compound & space group & case & method & remark & result \\
\hline
Sn$_2$PtS$_3$Se$_3$ & #156 & Sb substituting for Sn (site 2 of 2), 1 out of 8 & DFT-LDA & doubtful: the moment doesn't fit the electron count, so bands are partly filled on this k-mesh & calculated gap between the highest occupied and lowest unoccupied levels 0.000 eV \\
In$_7$P$_4$As$_2$Sb & #44 & - & r2SCAN meta-GGA & - & cell parameter a 4.283 Å; b-axis length 4.283 Å; cell parameter along the c axis 42.38 Å \\